Computed values

Q: What does DFT-PBEsol give for interstitial oxygen in the asymmetric Σ75 52.2° grain boundary (3 -4 0)/(2 -11 10) of body-centred cubic tungsten (number 15 of 117 candidate sites, most stable first, ranked by a machine-learned force field, solute areal density 0.66 nm⁻²) (remark: not checked against measurements)?
A: The solute segregation energy with respect to the most stable solute site in bulk W (negative for attraction) is -2.52 eV.